DFT results

When PaTl$_2$Br$_4$Cl$_2$ (space group C2/m) is calculated with r2SCAN+rVV10, the other spins edge below the valence band top is 2.48 eV and the other spins edge above the conduction band bottom is 0.20 eV.